First-principles data

With Quantum ESPRESSO (PBE, equivalent core), we obtain for the sulfur-bridged silicon dimer functionalized with HO– (left) and –NH2 (right) an O 1s XPS peak shift of -1.08 eV, a N 1s XPS peak shift of 0.37 eV, a Si 2p CLS (left atom) of 1.14 eV and a 2p core-level shift (CLS) of the right-hand silicon atom of 1.20 eV. Calculations on F–Si–O–Si(NH)–H dimers with Quantum ESPRESSO (PBE, equivalent core) yield an O 1s XPS peak shift of -0.38 eV and a 2p core-level shift (CLS) of the right-hand silicon atom of 1.40 eV. Calculations on HCC–Si(NH)–O–Si–OCH3 dimers at −1% strain with VASP (PBE, initial state) yield an O 1s XPS peak shift of 0.02 eV and a Si 2p CLS (left atom) of 0.69 eV. Calculations on NC–Si(O)(O)–CH2–Si–OH dimers at +0.5% strain with VASP (PBE, half hole) yield an O 1s XPS peak shift of -0.10 eV and a 2p core-level shift (CLS) of the right-hand silicon atom of 1.22 eV.